DFT results

Compound & Space group & Theory & Volume [Å³/atom] \\
\hline
MnF4 & P21/c & r²SCAN+U+rVV10 & 11.7 \\
RuSbAs & Pmn21 & r2SCAN & 19.1 \\
tetragonal SrLaAgZn & P4mm & r2SCAN & 28.4 \\
monoclinic Tl$_{4}$TeIF & P2$_{1}$/m & r²SCAN+rVV10 & 32.1 \\
tetragonal Hf$_{4}$NiPt & I422 & r2SCAN & 18.8 \\
monoclinic NaCrP$_{2}$O$_{7}$ & P2$_{1}$/c & r²SCAN+U & 11.4 \\
Sc4MgIr2 & R-3m & r2SCAN & 19.7 \\
MgRh2As & P4/mmm & r2SCAN & 14.3 \\
Zr3RhCu2 & Cmmm & r2SCAN & 17.4 \\
monoclinic Li$_{2}$PbI$_{4}$ & C2/m & r²SCAN+rVV10 & 34.8 \\
NiTi2(PO4)3 & R-3c & r²SCAN+U & 12.1 \\
tetragonal Ba$_{2}$RhIr$_{3}$Sn$_{4}$ & P$\bar{4}$m2 & r2SCAN & 23.3 \\
tetragonal CaAuZnSi$_{2}$ & I$\bar{4}$m2 & r2SCAN & 18.2 \\
Ca6Pd2AuN & P21/c & r2SCAN & 25.0 \\
monoclinic Li$_{4}$MgBr$_{6}$ & Cc & r²SCAN+rVV10 & 26.1 \\
tetragonal Pt$_{5}$AlGe & P4/mmm & r2SCAN & 15.5 \\